DFT results

1. Ti4MnCo5 in P4/mmm: r2SCAN mean atoms-in-molecules (AIM) basin volume for Ti 9.7 Å³, mean atoms-in-molecules (AIM) basin volume for Mn 11.8 Å³, mean atoms-in-molecules (AIM) basin volume for Co 16.0 Å³
2. Mg₃AgZn₈ in R3m, #160: r2SCAN mean atoms-in-molecules (AIM) basin volume for Mg 6.4 Å³, mean atoms-in-molecules (AIM) basin volume for Ag 21.4 Å³, mean atoms-in-molecules (AIM) basin volume for Zn 18.5 Å³
3. Ca₃Rh₂Zn₃ in Pnma, #62: r2SCAN mean atoms-in-molecules (AIM) basin volume for Ca 15.0 Å³, mean atoms-in-molecules (AIM) basin volume for Rh 28.5 Å³, mean atoms-in-molecules (AIM) basin volume for Zn 22.7 Å³
4. alluaudite-type NaMn₃(HPO₄)₂(PO₄): r2SCAN+U mean atoms-in-molecules (AIM) basin volume for Na 8.6 Å³, mean atoms-in-molecules (AIM) basin volume for Mn 10.2 Å³, mean atoms-in-molecules (AIM) basin volume for H 1.3 Å³, mean atoms-in-molecules (AIM) basin volume for P 2.8 Å³, mean atoms-in-molecules (AIM) basin volume for O 14.9 Å³
5. Nb₃Ni₂₀B₆ in Fm-3m, #225: r2SCAN mean atoms-in-molecules (AIM) basin volume for Nb 12.3 Å³, mean atoms-in-molecules (AIM) basin volume for Ni 10.5 Å³, mean atoms-in-molecules (AIM) basin volume for B 7.3 Å³
6. K₃HgPb₄ in Pmmn, #59: r2SCAN mean atoms-in-molecules (AIM) basin volume for K 26.1 Å³, mean atoms-in-molecules (AIM) basin volume for Hg 37.2 Å³, mean atoms-in-molecules (AIM) basin volume for Pb 49.3 Å³
7. YAgAu₂Al₂ in P-3m1, #164: r2SCAN mean atoms-in-molecules (AIM) basin volume for Y 15.8 Å³, mean atoms-in-molecules (AIM) basin volume for Ag 18.6 Å³, mean atoms-in-molecules (AIM) basin volume for Au 30.8 Å³, mean atoms-in-molecules (AIM) basin volume for Al 9.1 Å³
8. Ti₅NbRh₄ in P4/mmm, #123: r2SCAN mean atoms-in-molecules (AIM) basin volume for Ti 10.1 Å³, mean atoms-in-molecules (AIM) basin volume for Nb 20.4 Å³, mean atoms-in-molecules (AIM) basin volume for Rh 20.3 Å³
9. CaAlGe2 in P-3m1: r2SCAN mean atoms-in-molecules (AIM) basin volume for Ca 14.5 Å³, mean atoms-in-molecules (AIM) basin volume for Al 8.6 Å³, mean atoms-in-molecules (AIM) basin volume for Ge 32.5 Å³
10. ZrFe₆Al₆ in Immm, #71: r2SCAN mean atoms-in-molecules (AIM) basin volume for Zr 14.8 Å³, mean atoms-in-molecules (AIM) basin volume for Fe 17.0 Å³, mean atoms-in-molecules (AIM) basin volume for Al 10.2 Å³
11. Pd₉Si₂Sb in P4/mmm, #123: r2SCAN mean atoms-in-molecules (AIM) basin volume for Pd 15.2 Å³, mean atoms-in-molecules (AIM) basin volume for Si 12.6 Å³, mean atoms-in-molecules (AIM) basin volume for Sb 16.8 Å³
12. Rb₃La₂NpSe₆ in C2/m, #12: r2SCAN+rVV10 mean atoms-in-molecules (AIM) basin volume for Rb 29.0 Å³, mean atoms-in-molecules (AIM) basin volume for La 22.4 Å³, mean atoms-in-molecules (AIM) basin volume for Np 22.8 Å³, mean atoms-in-molecules (AIM) basin volume for Se 40.4 Å³
13. platinum (Pt) in P6₃/mmc, #194: r2SCAN mean atoms-in-molecules (AIM) basin volume for Pt 15.3 Å³
14. La₂Pt₅Zn₃ in Ibam, #72: r2SCAN mean atoms-in-molecules (AIM) basin volume for La 20.5 Å³, mean atoms-in-molecules (AIM) basin volume for Pt 22.7 Å³, mean atoms-in-molecules (AIM) basin volume for Zn 12.7 Å³
15. La₄RuGa in C2/c, #15: r2SCAN mean atoms-in-molecules (AIM) basin volume for La 29.5 Å³, mean atoms-in-molecules (AIM) basin volume for Ru 26.1 Å³, mean atoms-in-molecules (AIM) basin volume for Ga 35.7 Å³
16. CuMnAm2O6 in P21/c: r2SCAN+U mean atoms-in-molecules (AIM) basin volume for Cu 8.8 Å³, mean atoms-in-molecules (AIM) basin volume for Mn 6.7 Å³, mean atoms-in-molecules (AIM) basin volume for Am 16.4 Å³, mean atoms-in-molecules (AIM) basin volume for O 11.3 Å³
17. K₂Ag₂SnS₄ in P2/c, #13: r2SCAN+rVV10 mean atoms-in-molecules (AIM) basin volume for K 21.3 Å³, mean atoms-in-molecules (AIM) basin volume for Ag 21.3 Å³, mean atoms-in-molecules (AIM) basin volume for Sn 17.5 Å³, mean atoms-in-molecules (AIM) basin volume for S 29.9 Å³
18. Y₄CSe in P2/m, #10: r2SCAN mean atoms-in-molecules (AIM) basin volume for Y 25.0 Å³, mean atoms-in-molecules (AIM) basin volume for C 22.4 Å³, mean atoms-in-molecules (AIM) basin volume for Se 32.5 Å³
19. CsLiAs in C2/m, #12: r2SCAN+rVV10 mean atoms-in-molecules (AIM) basin volume for Cs 39.9 Å³, mean atoms-in-molecules (AIM) basin volume for Li 3.8 Å³, mean atoms-in-molecules (AIM) basin volume for As 42.7 Å³
20. NbVO₄ in I4₁/a, #88: r2SCAN+U mean atoms-in-molecules (AIM) basin volume for Nb 8.9 Å³, mean atoms-in-molecules (AIM) basin volume for V 8.0 Å³, mean atoms-in-molecules (AIM) basin volume for O 10.9 Å³
21. AlNbCl₈ in Cmcm, #63: r2SCAN+rVV10 mean atoms-in-molecules (AIM) basin volume for Al 4.6 Å³, mean atoms-in-molecules (AIM) basin volume for Nb 11.1 Å³, mean atoms-in-molecules (AIM) basin volume for Cl 31.3 Å³
22. Y₃TeSe₂ in P-3m1, #164: r2SCAN+rVV10 mean atoms-in-molecules (AIM) basin volume for Y 16.5 Å³, mean atoms-in-molecules (AIM) basin volume for Te 39.3 Å³, mean atoms-in-molecules (AIM) basin volume for Se 31.6 Å³
23. Y₃BiSe₆ in P2₁/m, #11: r2SCAN+rVV10 mean atoms-in-molecules (AIM) basin volume for Y 15.3 Å³, mean atoms-in-molecules (AIM) basin volume for Bi 23.4 Å³, mean atoms-in-molecules (AIM) basin volume for Se 33.3 Å³
24. Ta₄ZnGe in P4/mcc, #124: r2SCAN mean atoms-in-molecules (AIM) basin volume for Ta 16.9 Å³, mean atoms-in-molecules (AIM) basin volume for Zn 14.9 Å³, mean atoms-in-molecules (AIM) basin volume for Ge 17.2 Å³
25. Cu₃O₂(SO₄) in P2₁, #4: r2SCAN+U mean atoms-in-molecules (AIM) basin volume for Cu 10.5 Å³, mean atoms-in-molecules (AIM) basin volume for S 3.4 Å³, mean atoms-in-molecules (AIM) basin volume for O 12.7 Å³
26. MgZrRhCu in F-43m, #216: r2SCAN mean atoms-in-molecules (AIM) basin volume for Mg 5.5 Å³, mean atoms-in-molecules (AIM) basin volume for Zr 14.1 Å³, mean atoms-in-molecules (AIM) basin volume for Rh 26.4 Å³, mean atoms-in-molecules (AIM) basin volume for Cu 19.1 Å³
27. LaAuS in R-3m, #166: r2SCAN+rVV10 mean atoms-in-molecules (AIM) basin volume for La 21.6 Å³, mean atoms-in-molecules (AIM) basin volume for Au 26.0 Å³, mean atoms-in-molecules (AIM) basin volume for S 29.0 Å³
28. Rb₂LiRhBr₆ in P-3m1, #164: r2SCAN+rVV10 mean atoms-in-molecules (AIM) basin volume for Rb 29.0 Å³, mean atoms-in-molecules (AIM) basin volume for Li 3.6 Å³, mean atoms-in-molecules (AIM) basin volume for Rh 14.5 Å³, mean atoms-in-molecules (AIM) basin volume for Br 35.3 Å³
29. Na₂Pb₃S₄ in C2/m, #12: r2SCAN+rVV10 mean atoms-in-molecules (AIM) basin volume for Na 10.3 Å³, mean atoms-in-molecules (AIM) basin volume for Pb 28.9 Å³, mean atoms-in-molecules (AIM) basin volume for S 34.2 Å³
30. RbMnSbSe₃ in Cmc2₁, #36: r2SCAN+rVV10 mean atoms-in-molecules (AIM) basin volume for Rb 28.6 Å³, mean atoms-in-molecules (AIM) basin volume for Mn 14.5 Å³, mean atoms-in-molecules (AIM) basin volume for Sb 22.3 Å³, mean atoms-in-molecules (AIM) basin volume for Se 36.2 Å³
31. La₅Ag₄Ga in P4/mmm, #123: r2SCAN mean atoms-in-molecules (AIM) basin volume for La 25.0 Å³, mean atoms-in-molecules (AIM) basin volume for Ag 30.4 Å³, mean atoms-in-molecules (AIM) basin volume for Ga 29.6 Å³
32. Zr2CuGeSi3 in Cmcm: r2SCAN mean atoms-in-molecules (AIM) basin volume for Zr 13.9 Å³, mean atoms-in-molecules (AIM) basin volume for Cu 12.5 Å³, mean atoms-in-molecules (AIM) basin volume for Ge 19.1 Å³, mean atoms-in-molecules (AIM) basin volume for Si 18.2 Å³